Compound	Space group	Case	Theory	Work function [eV]
MoO2	-	(110) film, about 10 Å thick, with Se for the outermost O	rev-vdW-DF2	4.9
Pt2LaMg2(100) slab	I4/mmm, tetragonal	slab thickness = 6.1 Å	LDA	3.8